Calculated properties

fluorinated (-111)-oriented slab of monoclinic HfO<sub>2</sub> with 18.3 × 10¹⁴ fluorine atoms per cm², top Hf atom (originally bonded to 6 F; already out on the surface, 6.3 Å from its lattice site) carrying 3 Br (the surface has 3 F fewer), on a reconstructed surface, cell area 1.31 nm²
functional: r²SCAN+rVV10
remark: the surface has many rebuilt forms, and lower ones may exist; the surface is metastable, as it has a lower form
net Bader charge on the Hf atom: 2.49 e
overall QTAIM (Bader) charge of the ligands: -1.69 e
outward displacement of the Hf atom: 0.01 angstrom
shortest Hf–surface bond length: 2.17 angstrom
number of remaining Hf–surface bonds: 3

HfF<sub>4</sub> surface with (100) orientation, top Hf atom (originally bonded to 6 F) carrying 2 dmae (the surface has 2 F fewer; dmae = 2-dimethylaminoethoxide), surface area of 1.52 nm² per cell
functional: r²SCAN+rVV10
remark: a state may be metastable
net Bader charge on the Hf atom: 2.79 e
overall QTAIM (Bader) charge of the ligands: -1.03 e
outward displacement of the Hf atom: 0.14 angstrom
shortest Hf–surface bond length: 2.08 angstrom
number of remaining Hf–surface bonds: 4